{"formula": "non-crystalline In-Zn oxide of metal composition In:Zn = 2:1", "case": "Zn atom (bonded to 4 O; 3.98 Å from the defect) at interstitial H (charge +1; as a hydroxyl; nearest metals In at 2.6 Å, In at 2.7 Å, In at 3.0 Å, In at 3.1 Å and In at 3.1 Å)", "xc": "LAK on r2SCAN geometries", "remark": "such values missed their lab check; a learned potential made the glass; includes a lasting rearrangement of the glass", "zinc-67 quadrupolar coupling C_Q [MHz]": 16.1}
{"formula": "interstitial H defect near the a-SiO₂/β-Ga₂O₃ interface with (010) orientation", "case": "0.0 Å into the β-Ga2O3 from interface 2, bonded to 1 O at charge +1, bonded to 1 Ga at charge -1", "xc": "HISS", "remark": "one site in one model; the H stays a proton, with its electrons on the stack's own atoms; the same calculation in HSE06 missed its lab check", "effective correlation energy U for defect charge q = 0 [eV]": -0.29}
{"formula": "a single Si adatom on monolayer h-BN", "xc": "HSE06+D3(BJ)//r2SCAN+rVV10", "remark": "not checked against measurements", "energy of adsorption from the free atom (negative for stable adsorption) [eV]": -0.787}
{"formula": "TiSi2", "sg": "Fddd", "case": "randomly placed Pd atoms on Ti sites, 11.9 per 100 lattice sites, or 36% of the Ti sites", "xc": "r2SCAN on PBEsol geometries", "density of states at the Fermi level [states/(eV atom)]": 0.33}
{"formula": "gas-phase dissociative ionization e⁻ + ScH(tBu)2 → Sc(tBu)2 + H⁺ + 2 e⁻", "xc": "r2SCAN-D4//ωB97X-D3(BJ)", "remark": "not checked against measurements", "thermochemical threshold at 0 K [eV]": 16.72}
{"formula": "adsorbed CH₃CH₂CH₂C → adsorbed CH₃CH₂CHC + adsorbed H on θ-CuAl₂(101) with Al/Cu termination", "xc": "r2SCAN+rVV10//rev-vdW-DF2", "remark": "not checked against measurements", "reaction energy at infinite separation of the adsorbed species [eV]": -0.04}
{"formula": "Pd/Rh(100), single adatom at a close-packed step", "xc": "r2SCAN+rVV10", "remark": "this method missed its lab check on metal adatoms; the program warned about an electronic state; the slab's magnetism may be an artefact", "adatom binding energy at the foot of the step, relative to the free atom (negative if bound) [eV]": -4.615}
{"formula": "the reaction NiCp(NO)* → Ni(Cp)* + NO* on Ni/Si-terminated NiSi(111) precovered with 5.2 CH3 per nm²", "case": "1.16 nm² cell", "xc": "optB88-vdW//rev-vdW-DF2", "remark": "the same calculation in rev-vdW-DF2 missed its lab check on clean surfaces' barriers; the layer rearranges into a higher form than its reference, and a lower one may exist; an adsorbed state may be short-lived", "E_a from the adsorbed reactant [eV]": 0.34}
{"formula": "MoS₂", "case": "primary S recoil, 2H polytype, bonded to 3 Mo, 150-atom cell at 0 K, at r2SCAN+rVV10's lattice, kicked about 3° off [10-10], 65° from pointing at a bonded neighbour, on a line that passes 1.4 Å from the Mo atom 3.7 Å ahead", "xc": "r2SCAN molecular dynamics", "remark": "not checked against measurements", "excess energy of the relaxed damaged cell over the undamaged cell following a recoil of 15.7 eV [eV]": 6.01, "excess energy of the relaxed damaged cell over the undamaged cell following a recoil of 17.2 eV [eV]": 6.01}
{"formula": "Ag3Sn", "sg": "Pmmn", "case": "D0a structure, axes b < c < a, in tension along [100], other stresses relaxed", "xc": "r2SCAN meta-GGA", "remark": "this method missed its lab check", "theoretical tensile strength, taken at the first true-stress peak [GPa]": 2.75, "ideal strength normalized by Young's modulus": 0.040}
{"formula": "the gas-phase dissociative electron attachment e⁻ + Nb(SiMe3)F4 → NbF4 + SiMe3⁻", "xc": "B2GP-PLYP-D3(BJ)//ωB97X-D3(BJ)", "remark": "not checked against measurements", "thermochemical threshold at 0 K [eV]": 1.34}
{"formula": "HfZrO₄", "sg": "Pc, No. 7", "case": "complex of Ta incorporated on the Hf sublattice and F incorporated on the O sublattice, polar orthorhombic phase, Hf and Zr in alternate (001) planes, charge -2, on the O site with 2 Hf at 2.13 to 2.25 Å and 2 Zr at 2.13 to 2.26 Å, atom: F with 2 Zr at 2.15 to 2.35 Å, 1 Hf at 2.18 Å and 6 O at 2.46 to 2.78 Å, part of the defect", "xc": "HSE06 ΔSCF on r2SCAN geometries", "remark": "such values missed their lab check, which had only other elements", "ΔE_B(F 1s) relative to F_O (q = +1) [eV]": -0.70}
{"formula": "amorphous Ga-Zn oxide (Ga:Zn = 5:1)", "case": "Ga atom (bonded to 6 O; 3.66 Å from the defect) at an O vacancy holding one H (charge -1; as H on metal; the missing O was bonded to 3 Ga; nearest metals Ga at 1.5 Å, Ga at 1.5 Å, Ga at 1.8 Å, Ga at 3.3 Å and Ga at 3.5 Å)", "xc": "LAK on r2SCAN geometries", "remark": "such values missed their lab check; a learned potential made the glass; metals trap two of the electrons", "nuclear quadrupole coupling constant C_Q of ⁷¹Ga [MHz]": 26.5}
{"formula": "HfSiO₄", "sg": "I4₁/amd, No. 141", "case": "Sn incorporated on the Hf sublattice, net spin 1 μB at charge -1 and 0 μB at charge -2", "xc": "HSE06 hybrid DFT", "remark": "one charge is never the lowest (negative U); such values missed their lab check", "relaxation energy in charge state -1, from the equilibrium geometry of charge state -2 [eV]": 1.28, "dimensionless Huang–Rhys coupling constant S for the defect relaxing in charge state -1 from its charge -2 geometry": 25, "effective vibrational quantum ħΩ at charge -1 along the generalized coordinate Q between charge states -1 and -2 [meV]": 44, "relaxation energy in charge state -2, from the equilibrium geometry of charge state -1 [eV]": 1.30, "dimensionless Huang–Rhys coupling constant S for the defect relaxing in charge state -2 from its charge -1 geometry": 27, "effective vibrational quantum ħΩ at charge -2 along the generalized coordinate Q between charge states -1 and -2 [meV]": 42}
{"formula": "wurtzite AlN co-doped with Ca (8.33% of cation sites) and Ti (8.33% of cation sites)", "case": "(0001) film at +1% biaxial strain, one quasi-random Al40Ca4Ti4N48 cell, uniform polarization reversal through the layered hexagonal structure", "xc": "GGA-PBEsol", "remark": "not checked against measurements", "activation barrier for ferroelectric switching [meV per formula unit]": 254.5, "relative energy of the reversed state (initial state = 0, dopants not redistributed) [meV per formula unit]": 14.0, "½ΔP on switching, c-axis component [μC/cm2]": 120.3}
{"formula": "Br-substituted InGaZnO₄ (R3m, 6.25% of the O sublattice, 3.1×10²¹ cm⁻³)", "case": "crystal with Ga and Zn in separate layers, periodic array of neutral dopants, site beside 1 Ga and 3 Zn, at the undoped r2SCAN lattice, site symmetry 3m, no spin-orbit coupling", "xc": "LAK on r2SCAN geometries", "remark": "the same calculation in HSE06 missed its lab check; the structure may be peculiar to so small a cell", "m*_opt ∥ c (undoped host, rigid bands, same n) [m₀]": 0.960, "free-carrier optical mass for light polarized perpendicular to c (rigid-band host, equal electron concentration) [m₀]": 0.555}
{"formula": "amorphous Ga-Zn oxide (Ga:Zn = 1:1)", "case": "O atom (of a hydroxyl; neighbours Ga at 1.83 Å (which has 4 O), Ga at 1.92 Å (5 O); H at 1.013 Å; 1.01 Å from the defect) at interstitial H (charge +1; as a hydroxyl; nearest metals Zn at 2.5 Å, Ga at 2.5 Å, Ga at 2.5 Å, Ga at 2.6 Å and Zn at 2.8 Å)", "xc": "r2SCAN with half a core hole", "remark": "such values missed their lab check; a learned potential made the glass; includes a lasting rearrangement of the glass", "O K-edge XAS onset shift vs. the same atom in the defect-free structure [eV]": 1.08, "O K-edge XANES centroid shift (same atom, with defect minus without) [eV]": 1.22}
{"formula": "a shorted capacitor of wurtzite AlN (0001) between RuAl(110) electrodes", "case": "8 cation planes thick, CsCl-type RuAl strained to fit the film, abrupt single-domain model, polarized from bottom to top, with one N vacancy in the outermost layer at the top interface, one per 83 Å², neutral cell, planes counted from the interface that the polarization points away from", "xc": "r2SCAN+rVV10", "remark": "not checked against measurements; the electrode is strained by up to 6.2%; an electrode reconstructed", "LDOS at E_F (cation plane 1) [per eV per cation]": 0.011, "LDOS at E_F (cation plane 2) [per eV per cation]": 0.00083, "LDOS at E_F (cation plane 3) [per eV per cation]": 8.8e-05, "LDOS at E_F (cation plane 4) [per eV per cation]": 1.3e-05, "LDOS at E_F (cation plane 5) [per eV per cation]": 4.2e-05, "LDOS at E_F (cation plane 6) [per eV per cation]": 0.00029}
{"formula": "TaSi₂", "sg": "P6₂22, No. 180", "case": "Fe diffusing by the vacancy mechanism, on Ta's site, paired with a vacancy of Ta", "xc": "optB86b-vdW on r2SCAN geometries", "remark": "not checked against measurements; an upper bound; a lower path may be missing; activation energies built on it missed their lab check", "E_m along [010] [eV]": 5.22, "upper bound on the barrier to 3D long-range migration, E_m [eV]": 5.46, "highest saddle-point energy for solute jumps, relative to the most stable solute–vacancy pair [eV]": 3.83}
{"formula": "interstitial Cr impurity in hydrogenated silicon nitride dielectric (amorphous SiN:H, [H] = 20 at.%)", "case": "Fermi level at mid-gap", "xc": "HSE06 on r2SCAN geometries", "remark": "not checked against measurements; the glass is a bond-switching model; no lower charge was tried; the guest binds to a flaw of the glass in some cells", "thermodynamically stable charge state [e]": 0.00}
{"formula": "gaseous SbH2(NiPr2)", "case": "name: (diisopropylamido)dihydridoantimony", "xc": "binary-encounter-Bethe (BEB) theory on G0W0 levels//ωB97X-D3(BJ)", "remark": "not checked against measurements", "electron energy at the ionization cross section maximum [eV]": 68}
{"formula": "CO adsorbed on Al/Ir-terminated IrAl(110) precovered with 6.8 Al(CH3) per nm²", "case": "1.02 nm² cell", "xc": "r2SCAN+rVV10//rev-vdW-DF2", "remark": "the same calculation in rev-vdW-DF2 missed its lab check on clean surfaces", "chemisorption or physisorption energy (negative if bound) [eV]": -0.64, "adsorption energy relative to that on the clean surface (positive = destabilized) [eV]": 1.78}
{"formula": "Si₀.₅Ge₀.₅(100)-(2×1):Cl (one Cl per dimer atom)", "case": "etch step (*Si)SiCl3 + *Ge-Cl → *Si-*Ge + SiCl4(g), where the two that stay were already bonded before the step (SiCl4 leaving, with a neighbour's Cl; once the site has reacted with 2 Cl2), at the Si that starts bonded to Cl at 2.05, Cl at 2.05, Cl at 2.06 and Si at 2.46 Å, whose 2.46 Å bond breaks, 1.22 nm² cell", "xc": "rev-vdW-DF2//r2SCAN+rVV10", "remark": "r2SCAN+rVV10 missed its lab check on barriers; includes the strain of a crowded layer; one random arrangement of the alloy", "energy barrier [eV]": 0.60}
{"formula": "β-Si₃N₄(0001) terminated with 6.0 NH₂ and 6.0 NH groups per nm²", "case": "reaction N-H* + Nb(OEt)5 → N-Nb(OEt)4* + EtOH (first ligand exchange), 1.50 nm² cell", "xc": "HSE06-D3(BJ)//r2SCAN+rVV10", "remark": "not checked against measurements", "adsorption energy prior to reaction (negative values indicate binding) [eV]": -1.37, "energy of the separated products relative to the separated reactants [eV]": -0.32, "ΔE_rxn (separated reactants → separated products, best site found) [eV]": -0.40, "E(adsorbed products before desorption) − E(separated reactants) [eV]": -0.73, "desorption energy E_des of the gaseous product [eV]": 0.41}
{"formula": "bare Mo(110) surface", "case": "band of the Mo-C stretch of C bonded to three Mo, O and Ru (one mode per cell) at the reacting site after the step Ru(dmbd)(CO)3 → Ru(dmbd)(CO)2* + CO* (dmbd = 2,3-dimethylbutadiene), 1.1 nm² cell", "xc": "GGA-PBEsol", "remark": "the product may have lower forms", "avg. bond length (stretching bonds) [Å]": 2.167}
{"formula": "a-In–Ga–Zn–O with cation ratio In:Ga:Zn = 1:3:6", "case": "Zn atom (bonded to 4 O; 3.52 Å from the defect) at interstitial H (charge +1; as a hydroxyl; nearest metals Zn at 2.2 Å, Zn at 2.4 Å, Ga at 2.4 Å, In at 2.7 Å and Zn at 2.8 Å)", "xc": "r2SCAN meta-GGA", "remark": "such values missed their lab check; a learned potential made the glass", "zinc-67 quadrupolar coupling C_Q [MHz]": -30.3, "quadrupolar asymmetry parameter η_Q": 0.53}
{"formula": "amorphous InGaZnO₄ surface with 6.9 OH groups per nm²", "case": "band of the Ga-O stretch of OH bonded to Ga (the higher in wavenumber of 2 such; one mode per cell) at the reacting site before the step O-H* + O-AlMe2* → (O)2AlMe* + CH4 (earlier: AlMe3 monomer binds at O-H and loses Me as CH4), 1.2 nm² cell", "xc": "r2SCAN+rVV10", "remark": "not checked against measurements; one small patch, and a learned potential made the glass; noisy force constants", "out-of-plane IR intensity per cell [km/mol]": 8.6}
{"formula": "cation-deficient wurtzite ZnO with 2.08% of cation sites vacant to compensate Y on 4.17% of cation sites", "case": "stress-free, one quasi-random Zn45Y2O48 cell, lowest unconstrained path found for polarization reversal in 48 formula units", "xc": "DFT-LDA", "remark": "not checked against measurements", "activation barrier for ferroelectric switching [meV per formula unit]": 56.0}
{"formula": "rock-salt MgO", "case": "complex of a missing O atom and Sc incorporated on the Mg sublattice, charge 0, spin 1/2, about C2v symmetry, nucleus: Sc with 5 O at 2.13 to 2.25 Å, part of the defect and with the most spin", "xc": "HSE06 hybrid DFT", "remark": "transition-metal guests' couplings missed their lab check; the orbital term is left out, and may be large", "smallest-magnitude principal value of the ⁴⁵Sc hyperfine tensor [MHz]": -18.0, "intermediate-magnitude principal value of the ⁴⁵Sc hyperfine tensor [MHz]": -18.6, "scandium-45 principal hyperfine parameter of greatest magnitude [MHz]": -122, "core-polarization contribution to the ⁴⁵Sc isotropic hyperfine coupling constant [MHz]": -117}
{"formula": "diamond-cubic Ge", "sg": "Fd-3m", "case": "Bi on Ge's site next to In on Ge's site, in its lowest form at each charge", "xc": "r2SCAN meta-GGA", "lowest eigenvalue of the elastic dipole tensor in charge state 0 (positive for lattice expansion) [eV]": 11.4, "intermediate principal elastic dipole component, charge 0 (sign convention: positive = expansive) [eV]": 12.6, "maximum eigenvalue of the elastic dipole tensor P_ij for q = 0 (positive = expansive) [eV]": 12.6}
{"formula": "m-ZrO₂", "case": "complex of Ge incorporated on the Zr sublattice and F incorporated on the O sublattice, charge 0, spin 1/2, on the O site with 3 Zr at a mean 2.09 Å, about C1 symmetry, nucleus: F with 2 Zr at 2.10 to 2.22 Å, part of the defect, 2.48 Å from the atom with the most spin", "xc": "r2SCAN on HSE06 geometries", "remark": "this charge is never the stable one; in a test radical the isotropic part was over 25% off the all-electron value", "a_iso(¹⁹F) [MHz]": 309, "¹⁹F dipolar hyperfine coupling T (A∥ = A_iso + 2T) [MHz]": 43.7}
{"formula": "vacancy on the Ga site near the interface of SiO₂ and GaN (11̄00)", "case": "6.3 Å into the GaN from interface 1, at a site bonded to 4 N", "xc": "HISS", "remark": "one site in one model; shallow levels aren't counted; the defect moves or rebonds away from this site; a broken-symmetry spin state", "stable defect charge at E_F − E_V = 0, with E_V that of GaN [e]": 4, "stable defect charge state at E_F = E_C of GaN [e]": -3}